DFT results

According to r²SCAN, LaMnNiC₂ (I-4m2) has a theoretical VBM–CBM gap of 0.00 eV.
According to r²SCAN, Hf₂RuGe₂ (P4/mbm) has a ΔE_f of -0.73 eV per atom.
At the r²SCAN level, PrCoC2 (Cc) shows a C–C nearest-neighbor distance of 1.37 Å, a Co–C nearest-neighbor distance of 1.94 Å and a Pr–C nearest-neighbor distance of 2.73 Å.
At the r2SCAN+rVV10 level, AgSc₅Te₈ (F-43m) shows a ΔE_f of -1.23 eV per atom.
At the r²SCAN level, Tl₂AlPu₃O₁₂ (C2/m) shows a ΔE_f of -2.32 eV per atom.
At the r²SCAN level, LaCuW2O8 (P-1) shows an energy spacing of the two uppermost valence bands of 0.04 eV.
At the r²SCAN level, Ag₃In₂Ga₂ (C2/m) shows an interband imaginary permittivity ε″ at 3 eV of 9.8 and an interband imaginary permittivity ε″ at 5 eV of 2.9.
According to r²SCAN, Zr₅Fe₄Co (P4/mmm) has an elastic modulus c11 of 251 GPa, an elastic modulus c12 of 72.6 GPa, an elastic modulus c13 of 73.5 GPa, an elastic modulus c33 of 249 GPa, an elastic modulus c44 of 41.9 GPa and an elastic modulus c66 of 43.0 GPa.
At the r²SCAN level, Hf₂PtCu (P2₁/m) shows an elastic modulus c11 of 254 GPa, an elastic modulus c12 of 133 GPa, an elastic modulus c13 of 123 GPa, an elastic modulus c22 of 255 GPa, an elastic modulus c23 of 131 GPa and an elastic modulus c33 of 202 GPa.
At the r2SCAN+rVV10 level, Rb₂BaMgCl₆ (P2₁/c) shows a Ba quadrupolar coupling constant C_Q (absolute value) of 5.01 MHz, a max. NQR freq. (Ba) of 2.52 MHz, an electric field gradient V_zz at Mg of 0.168 ×10²¹ V/m², an EFG asymmetry parameter η at the Mg site of 0.46, a Mg quadrupolar coupling constant C_Q (absolute value) of 0.809 MHz and a max. NQR freq. (Mg) of 0.234 MHz.
At the r²SCAN level, Ti₅B₂P (I4/mcm) shows a magnetization M of 0.00 μB/atom.
According to r²SCAN, BaLa₅Ag₆ (Cmmm) has a n(Ba 5p) per atom summed over filled states of 5.9, a Ba 5p-band center vs. E_F (occupied states) of -14.03 eV, a n(La 5d) per atom summed over filled states of 2.3, a La 5d-band center vs. E_F (occupied states) of -1.68 eV, a n(La 4f) per atom summed over filled states of 0.1 and a La 4f-band center vs. E_F (occupied states) of -1.50 eV.
At the HSE06 level, Pd₃Te₂ (Ibam) shows a theoretical VBM–CBM gap of 0.00 eV.
According to r²SCAN, BaAu6Si (R-3m) has a CIE 1976 lightness of 82, a color coordinate a* of -4, a CIELAB yellow-blue coordinate b* of 3 and a C* of 5.
At the r²SCAN level, Rb₂LiBO₃ (C2) shows a n(Rb 4p) per atom summed over filled states of 5.9, an occupied Rb 4p band center relative to the valence band maximum of -10.12 eV, a n(B 2p) per atom summed over filled states of 1.1, an occupied B 2p band center relative to the valence band maximum of -3.70 eV, a n(O 2p) per atom summed over filled states of 5.2 and an occupied O 2p band center relative to the valence band maximum of -2.13 eV.
According to r²SCAN, Pb2Cu(BO3)2 (P21/c) has a ΔE_f of -1.82 eV per atom.
According to r2SCAN+rVV10, LaAgTe2 (Amm2) has an electron DOS mass m_de of 0.41 m₀, an effective density of states at the conduction band edge at 300 K of 6.6e+18 per cm³, a gap to the next-higher conduction band of 1.61 eV, a m_h* of 0.53 m₀, a density of states effective mass of holes of 1.4 m₀ and an effective density of states in the valence band at 300 K of 4e+19 per cm³.
At the r²SCAN level, Mg4PdAu3 (R-3m) shows an interband imaginary permittivity ε″ at 3 eV of 4.1 and an interband imaginary permittivity ε″ at 5 eV of 2.5.
According to r²SCAN, BaLaMg₁₀ (Pmmm) has an avg. Bader charge (Ba) of 1.04 e, an avg. Bader charge (La) of 1.11 e and an avg. Bader charge (Mg) of -0.22 e.
At the r²SCAN level, Cr₅B₃ (I4/mcm) shows an elastic modulus c11 of 613 GPa, an elastic modulus c12 of 144 GPa, an elastic modulus c13 of 183 GPa, an elastic modulus c33 of 558 GPa, an elastic modulus c44 of 225 GPa and an elastic modulus c66 of 208 GPa.
According to r2SCAN+rVV10, C₂₁H₁₇N (P-1) has a hole effective mass at 3° from the b axis of 14 m₀.
At the r2SCAN shifted to the HSE06 gap level, YAg2InS4 (Imma) shows an a-axis refractive index at 589 nm of 3.01, a refractive index n_b at 589 nm of 3.14 and a n_c(589 nm) of 3.05.
At the r2SCAN with spin–orbit coupling level, Hg₃PI₃ (Pm) shows a valence-band spin splitting Δ_v of 19 meV, a VB spin-splitting coefficient α of 0.66 eV Å, a conduction-band spin splitting Δ_c of 9 meV and a spin-splitting parameter α of the conduction band of 0.30 eV Å.
At the r²SCAN level, Pu2ZnSi3 (Fmmm) shows a Pu-projected spin moment magnitude from a calculation with spin-orbit coupling of 4.73 Bohr magnetons.
At the r²SCAN level, HgScPuO₆ (P-31c) shows a Pu–O nearest-neighbor distance of 2.00 Å, a Sc–O nearest-neighbor distance of 2.11 Å and a Hg–O nearest-neighbor distance of 2.38 Å.
According to r²SCAN, Pd₃Au₃Al₂ (P-62m) has a CIE 1976 lightness of 75, a color coordinate a* of 8, a CIELAB yellow-blue coordinate b* of 4 and a C* of 9.
At the r2SCAN+rVV10 level, Sn3As2Te2S4 (R-3m) shows a n(Sn 5s) per atom summed over filled states of 1.9, an occupied Sn 5s band center relative to the valence band maximum of -6.00 eV, a n(Sn 5p) per atom summed over filled states of 1.7, a n(As 4s) per atom summed over filled states of 1.9, an occupied As 4s band center relative to the valence band maximum of -11.02 eV and a n(As 4p) per atom summed over filled states of 2.9.
According to r²SCAN, Cs₃ReO₅ (Cmcm) has a bulk modulus of 32 GPa.
According to r²SCAN, Y₄RuBi (C2/c) has a resistivity × MFP, worst axis of 78.2 ×10⁻¹⁶ Ω m² and a transport spin polarization of -14 %.
According to r²SCAN, Ti5Ir4In (P4/mmm) has a PDOS(E_F) of titanium 3d orbitals per eV per atom of Ti of 0.82, a PDOS(E_F) of iridium 5d orbitals per eV per atom of Ir of 0.25, a PDOS(E_F) of indium 5s orbitals per eV per atom of In of 0.023 and a PDOS(E_F) of indium 5p orbitals per eV per atom of In of 0.15.
At the r²SCAN level, Ho₅Ni₂Sb (I4/mcm) shows an intensity reflection coefficient at 450 nm of 44 %, an intensity reflection coefficient at 550 nm of 52 %, an intensity reflection coefficient at 633 nm of 54 % and an intensity reflection coefficient at 650 nm of 53 %.
At the r²SCAN level, LaPd₄Sb (Cmmm) shows an elastic modulus c11 of 173 GPa, an elastic modulus c12 of 102 GPa, an elastic modulus c13 of 89.8 GPa, an elastic modulus c22 of 200 GPa, an elastic modulus c23 of 103 GPa and an elastic modulus c33 of 198 GPa.